According to PBEsol, the (11-20) CuPt-ordered In2AsSb surface in R3m, no. 160 (8.9 Å film) has a conduction band minimum below the vacuum level of 4.01 eV.
According to PBEsol, the (11-20) surface of InAlPAs in P3m1 (8.1 Å film) has a conduction band minimum below the vacuum level of 3.92 eV.